We ran ωB97X-D3(BJ) on the gas-phase silylation Zn(C2H5)2 + SiH2Cl2 → Zn(SiHCl2)(C2H5) + C2H6 and found that its r(Zn–Si) for the bond formed in the first product is 2.36 Å, its Zn–Si Mayer bond order in the first product (new bond) is 0.86, its q_Zn (Hirshfeld, product 1) is 0.43 e, its distance between the newly bonded H and C atoms in the second product is 1.10 Å and its second-product Mayer bond order for the newly created H–C bond is 0.98.

We ran ωB97X-D3(BJ) on the gas-phase silylation reaction Zn(C₂H₅)₂ + SiHCl₃ → Zn(SiCl₃)(C₂H₅) + C₂H₆ and found that its r(Zn–Si) for the bond formed in the first product is 2.36 Å, its Zn–Si Mayer bond order in the first product (new bond) is 0.85, its q_Zn (Hirshfeld, product 1) is 0.44 e, its distance between the newly bonded H and C atoms in the second product is 1.10 Å and its second-product Mayer bond order for the newly created H–C bond is 0.98.